Calculated properties

ordered In0.375Ga0.375Al0.25P in P3m1 by HSE06@PBE -> computed VBM–CBM gap 1.54 eV
4H-SiC by LDA -> computed smallest valence-to-conduction band gap at the same k-point 3.303 eV; vs experiment: SiC (3C, F-43m): smallest direct gap = 6.0 eV (298 K)